Calculated properties

| Crystal | System | Theory | Fraction of the mode's kinetic energy localized on the defect's N atom | Squared amplitude of the normalised mass-weighted eigenvector on a Zn atom 1.91 Å from the defect N, larger of 2 such values | Fraction of the mode's kinetic energy on a Zn atom 1.91 Å from the defect's N atom (smaller fraction of 2 such atoms) | Angle between the c axis and the displacement of the defect N atom [deg] |
|---|---|---|---|---|---|---|
| zinc oxide | N_O-F_O, charge 0, Cs symmetry, local vibrational mode: the 2nd highest of 4 | r2SCAN | 0.84 | 0.04 | 0.04 | 89 |